Task: estimate the r2SCAN result for Cu4PtZn3 (Pmma).
Answer: reflectance (450 nm) 58 %, reflectance (550 nm) 70 %, reflectance (633 nm) 79 % and reflectance (650 nm) 80 %

Task: estimate the r2SCAN result for LaIr3P (I4mm).
Answer: reflectance (450 nm) 49 %, reflectance (550 nm) 53 %, reflectance (633 nm) 59 % and reflectance (650 nm) 60 %

Q: What does r2SCAN give for Cu4Pt2Sr3 (C2/m)?
A: The reflectance (450 nm) is 47 %, the reflectance (550 nm) is 41 %, the reflectance (633 nm) is 42 % and the reflectance (650 nm) is 42 %.

Task: estimate the r2SCAN result for IrRuSi2Sr2 (P-4m2).
Answer: reflectance (450 nm) 33 %, reflectance (550 nm) 34 %, reflectance (633 nm) 42 % and reflectance (650 nm) 44 %

Task: estimate the r2SCAN result for AgAu5Zn (P4/mmm).
Answer: reflectance (450 nm) 53 %, reflectance (550 nm) 87 %, reflectance (633 nm) 90 % and reflectance (650 nm) 90 %

Task: estimate the r2SCAN result for CoZr2 (Pnma).
Answer: reflectance (450 nm) 57 %, reflectance (550 nm) 53 %, reflectance (633 nm) 52 % and reflectance (650 nm) 52 %

Q: What does r2SCAN give for Cu5Pt3 (C2/m)?
A: The reflectance (450 nm) is 57 %, the reflectance (550 nm) is 61 %, the reflectance (633 nm) is 64 % and the reflectance (650 nm) is 64 %.

Q: What does r2SCAN give for Ga7Hf (Fm-3m)?
A: The reflectance (450 nm) is 76 %, the reflectance (550 nm) is 76 %, the reflectance (633 nm) is 82 % and the reflectance (650 nm) is 83 %.